First-principles data

Calculations on Fe_Co in CoSi4 (P3_121) (1 in 6) with N12 yield a substitution energy of -0.08 eV.
With r²SCAN, we obtain for a neutral Br vacancy in BaH2O7Br2 (C2/c) (24-atom cell, from the pure elements) a formation energy of 1.16 eV.
With SevenNet-l3i5 (machine-learned potential), we obtain for Zr4Zn6Al3Sn3 (Fmmm) a formation energy of -0.39 eV per atom.
Calculations on RbK3C4O4 (Amm2) with r²SCAN yield a formation energy of -0.97 eV per atom.
With PBEsol+D3(BJ), we obtain for a (11-20)-oriented surface of SrGe2 (R-3m) (4.1 Å film) (remark: doubtful: it includes the strain energy of another functional's geometry) a surface energy of 0.96 J/m².
With r²SCAN, we obtain for Hf_Ga (q = 0) in Hf3Co3Ga (Cmcm) (42-atom cell, from the pure elements) a formation energy of 1.30 eV.
Calculations on a (11-20)-oriented surface of AgAuAl2O4 (P-6m2) (7.2 Å film) with vdW-DF-C09 (remark: doubtful: it includes the strain energy of another functional's geometry) yield a surface energy of 1.85 J/m².
Calculations on NbSn2S6 (R-3) with vdW-DF yield a density of states within about 0.4 eV of the Fermi level of 0.272 states/eV per atom.
Calculations on a (11-20)-oriented surface of BaCo2F6 (P-31m) (5.3 Å film) with GGA-PBEsol yield a net magnetic moment of 0.67 μB per atom.
Calculations on a (110)-oriented surface of RuRh2Co (P4/mmm) (3.7 Å film) with GGA-PBEsol yield a mean distance to the nearest neighbour of 2.424 Å, a distance between the film's outermost nuclei of 1.845 Å and a shortest distance between two atoms of 2.378 Å.
With r²SCAN, we obtain for As_Te in ordered PbS0.5Se0.25Te0.25 (P-1) (1 in 4) a lattice constant a of 4.325 Å, a lattice constant b of 7.484 Å, a lattice constant c of 15.08 Å, a mean distance from the doped site to its 6 nearest neighbours of 2.996 Å and a change in volume per atom of -1.778 %.
With rVV10, we obtain for Zr3S2Se4 (P3m1) a formation energy of -1.44 eV per atom.
With GGA-PBEsol, we obtain for In substituting for Al (next to 2 Ni and 6 Ru) in Ru6NiAl7 (R-3) (1 in 14) a substitution energy of 1.85 eV.
Calculations on the (101) surface of AuAg2S2 (I4/mmm) (7.2 Å film) with r²SCAN yield a computed band gap of 0.00 eV.
Calculations on In_Zr in Zr4Co7Ge6 (Im-3m) (1 in 8) with r²SCAN yield a lattice constant a of 7.832 Å, a mean distance from the doped site to its 12 nearest neighbours of 2.795 Å and a change in volume per atom of 0.249 %.
Calculations on Ni_B in CuBC4N4 (P-43m) (1 in 4) with SCAN+rVV10 yield a net spin moment of the cell of 1 μB and a largest spin moment on one atom of 0.208 μB.
With r²SCAN, we obtain for Va_Sc (q = 0) (next to 3 Co, 4 Pd, 6 Sc and 1 Zn) in Sc4CoPd2Zn (R-3m) (32-atom cell) a density of states within about 0.4 eV of the Fermi level of 0.584 states/eV per atom.
With r²SCAN, we obtain for Cs2SeS2 (Cmc2_1) a lattice constant a of 7.792 Å, a lattice constant b of 11.19 Å and a lattice constant c of 8.207 Å.
Calculations on SrZn2O3 (Immm) with PBEsol0+SOC yield a computed widest gap near the Fermi level of 3.733 eV and a computed gap between filled and empty levels of 3.733 eV.
Calculations on Va_Ga (q = 0) in CaPd4Ga2Al (R-3m) (32-atom cell) with r2SCAN-L (remark: doubtful) yield a density of states within about 0.4 eV of the Fermi level of 0.415 states/eV per atom.
Calculations on Ti3VWC5 (R3m) with N12 yield a density of states within about 0.4 eV of the Fermi level of 0.387 states/eV per atom.
With r²SCAN, we obtain for Va_O (q = 0) (site 1 of 2) in YScO3 (R3) (30-atom cell, from the pure elements) a formation energy of 7.01 eV.
With r²SCAN, we obtain for a (001)-oriented surface of Pd8GaGe2 (Immm) (5.8 Å film) a density of states within about 0.2 eV of the Fermi level of 0.476 states/eV per atom.
With HSE, we obtain for Cl_Se in Cd6SSe2Te3 (Pmm2) (1 in 4) a computed widest gap near the Fermi level of 1.083 eV and a computed gap between filled and empty levels of 0.000 eV.